Simulation summary

Calculations on Mo2Ni6Ru3W in C2/m, No. 12 ((001) plane strained biaxially by -2.4%) with PBEsol (remark: without LO-TO splitting) yield a highest zone-center phonon of 289 cm⁻¹.